First-principles data

Compound; Symmetry; Functional; Remark; Result
YAlF₆; Fm3̄m; SevenNet-0 (machine-learned potential); -; bulk elastic modulus 94 GPa
ScPt2Zn; Fmmm; optB86b-vdW; -; calculated band gap 0.00 eV
WNb2C3; Amm2; DFT (PBEsol); without LO-TO splitting; maximum zone-center phonon frequency (no LO-TO splitting) 621 1/cm
Na2CdSnS4; I-4; r2SCAN meta-GGA; without LO-TO splitting; maximum zone-center phonon frequency (no LO-TO splitting) 349 1/cm